{"compound": "FePt₃Ni₂", "space_group": "P2/m", "method": "EAM (force field)", "volume [Å³ per atom]": 12.7}